Calculated properties

Compound & Case & Functional & Remark & Result \\
\hline
Si on the Co sublattice at the Σ3 (112)[1-10] symmetric tilt GB of CaF2-type CoSi2 & one antisite atom per 1.04 nm² & RPBE & not checked against measurements; the fracture surfaces are metastable & Rice-Wang change in the work of separation per antisite atom (negative if embrittling) (antisite atom at its most stable site on either fracture surface) -1.30 eV \\
Ni substituting for Si at the (110) twin boundary in MnP-type NiSi & one antisite atom per 0.68 nm² & r²SCAN & not checked against measurements; the fracture surfaces are metastable & Rice-Wang change in the work of separation per antisite atom (negative if embrittling) (antisite atom at its most stable site on either fracture surface) 0.40 eV; change in the work of separation per area (antisite atom at its most stable site on either fracture surface) 0.09 J/m²; free-surface segregation energy from a substitutional site in bulk NiSi (negative if bound) (antisite atom at its most stable site on either fracture surface) -0.63 eV \\
Al_Rh at the Σ5 (310)[001] STGB of CsCl-type RhAl & one antisite atom per 0.84 nm² & PBEsol & not checked against measurements & Rice-Wang change in the work of separation per antisite atom (negative if embrittling) (antisite atom at its most stable site on either fracture surface) -2.07 eV \\